First-principles data

[r2SCAN] amorphous In-Ga oxide (In:Ga = 2:1), Ga atom (bonded to 6 O; 2.67 Å from the defect) at interstitial H (charge -1; as a hydroxyl; nearest metals In at 2.5 Å, Ga at 2.7 Å, In at 2.8 Å, In at 2.8 Å and Ga at 2.9 Å) (remark: not checked against measurements; a learned potential made the glass; it may ionize in a larger cell; metals trap two of the electrons, and in HSE06 such forms are almost never as stable as charge +1; includes a lasting rearrangement of the glass; without the cell's charged background, about 0.2 eV higher per unit of positive charge; with the core hole its sign may differ): initial-state Ga 1s core-level shift (CLS) from the mean Ga binding energy in the defect-free film = -0.66 eV, initial-state contribution to the Ga 1s binding energy shift, referenced to the same atom with no defect present = 0.05 eV
[PBEsol on r²SCAN geometries] MoSi2 [I4/mmm], Fe migration by the interstitial mechanism (remark: not checked against measurements): activation energy for migration within the (001) plane = 2.57 eV, activation energy for migration in three dimensions = 2.63 eV
[r²SCAN+rVV10 on rescaled r²SCAN geometries] IrO2 [P42/mnm], I migration by the interstitial mechanism (remark: not checked against measurements; the small cell strains the interstitial, raising its energy; in at least one functional the barrier is too small to resolve; reaching this path from the most stable site may cost more): 3D migration energy barrier E_m without zero-point correction = 1.57 eV, activation energy for three-dimensional migration including r2SCAN zero-point energy = 1.55 eV
[r2SCAN] Mo diffusing along the Σ11 (113)[1-10] STGB of fcc Rh (remark: this method missed its lab check): activation enthalpy of diffusion in the [1-10] direction, including any defect formation enthalpy = 2.50 eV, activation enthalpy of diffusion in the [33-2] direction, including any defect formation enthalpy = 3.43 eV, activation energy in the easiest direction minus the bulk value = -1.44 eV, lowest grain-boundary diffusion activation energy relative to bulk, including the segregation energy = -1.45 eV
[RPBE//rev-vdW-DF2] CH₂CH(ads) on Ir(100) (remark: the same calculation in rev-vdW-DF2 missed its lab check; some starts fell apart, so it may be short-lived): reaction energy of formation from gaseous CH₄ and gaseous H₂ = 1.81 eV
[r2SCAN] HfZrO4 [Pc], La on Hf's site next to a vacancy of O, polar orthorhombic phase, Hf and Zr in alternate (001) planes, charge -1, on the O site with 2 Hf at 2.04 to 2.13 Å and 1 Zr at 2.17 Å (remark: such values missed their lab check, which had only other elements): initial-state Zr 3d core-level binding energy shift relative to the pristine crystal for an atom 2.8 Å from the defect center = -0.74 eV, initial-state Zr 3d core-level binding energy shift relative to the pristine crystal for an atom 3.4 Å from the defect center = -0.29 eV
[RPBE] TiSi₂ [Cmcm, orthorhombic], Ti self-interstitial (remark: the same calculation in r2SCAN missed its lab check on diffusion in compounds; a lower path may exist): migration barrier along the b axis relative to the lowest metastable state on the path = 0.67 eV
[r²SCAN ΔSCF on r²SCAN+rVV10 geometries] pristine Ti(0001), Cl atom (bonded to 3 Ti of the surface) of reacted SiMe3Cl (split into C3H7Si (on Ti), 2 × H (on Ti) and Cl (on Ti)), coverage 0.84 per nm² (remark: its lab check passed, but had no case like this; other products may be lower): Cl 2p3/2 binding energy (referenced to the Fermi level, calibrated to one measured line) = 199.60 eV
[PBEsol] perovskite BaTiO3 with 1 In for Ti and 1 F for O in 8 formula units, lowest arrangement found, stress-free, space group P1, pseudocubic axes a ≤ b ≤ c (remark: not checked against measurements; the cell is polar, so this may be a frozen ferroelectric's response; includes local shifts around the defects): ionic contribution to the polarization based on formal charges = 19.0 μC/cm²
[LDA] Na-alloyed KTaO₃ perovskite with 4 Na on the K sublattice per 8 formula units, one quasi-random cell, stress-free, space group Pmmm, pseudocubic axes a ≤ b ≤ c (remark: the same calculation in r2SCAN+rVV10 missed its lab check; functionals give different space groups; the soft mode is very sensitive to the pseudopotentials): a-axis soft-mode frequency = 37 cm⁻¹, soft-mode frequency along the b axis = 61 cm⁻¹, soft phonon frequency for polarization along c = 74 cm⁻¹, relative contribution of the soft mode to the lattice dielectric constant along a = 0.90, fractional soft-mode contribution to ε_ion along b = 0.65, Δε_soft/ε_ion along c = 0.70
[PBEsol] OsAl [Pm-3m], randomly placed Os atoms on Al sites, 6.1 per 100 lattice sites, or 12% of the Al sites, begun with parallel moments (remark: relaxed without spin): ρ_calc = 14.5 g/cm³, ΔV/V_0 vs. the defect-free crystal with equal site count (uncertainty ≥ 0.5 percentage points) = 1.1 %
[HSE06+D3(BJ)//r²SCAN+rVV10] a 6-atom Co cluster on α-cristobalite SiO2(101) with 4.9 Cl per nm², lowest form found, unreacted with the surface (remark: the same calculation in r2SCAN+rVV10 missed its lab check; an atom lies within the surface; includes the cost of raising sunken adatoms to the surface; rests on an intact structure that is metastable against reacting with the surface): E_b/n relative to isolated adatoms (positive = attractive) = 1.64 eV
[PBEsol] Cu adatom on Nb(100) (remark: the same calculation in r2SCAN+rVV10 missed its lab check on metal adatoms): E_ads (vs. isolated atom, negative = bound) = -3.943 eV
[r2SCAN] zincblende Zn₀.₆₇Mg₀.₃₃O with 12.5% Y and 6.25% charge-compensating vacancies on the cation sublattice, stress-free, one quasi-random Zn23Mg16Y6O48 cell (remark: not checked against measurements): energy difference from the wurtzite phase, E − E_wurtzite = 32.4 meV per formula unit
[rev-vdW-DF2] amorphous InGaZnO₄ surface carrying 6.9 × 10¹⁴ OH/cm², band of the bend of OH bonded to Ga (the higher in wavenumber of 2 such; one mode per cell) at the reacting site before the step O-H* + TiCl4 → O-TiCl3* + HCl, 1.2 nm² cell (remark: not checked against measurements; one small patch, and a learned potential made the glass): out-of-plane IR intensity per cell = 12 km/mol
[optB88-vdW//rev-vdW-DF2] the reaction SiH4* → SiH3* + H* on Si-terminated NiSi2(111) precovered with 5.2 CH2CHCH2 per nm², 1.15 nm² cell (remark: not checked against measurements; the surface itself rearranges; the layer has a lower arrangement that the search missed; the search may have missed a lower arrangement of the layer): ΔE_rxn (species adsorbed separately) = -0.46 eV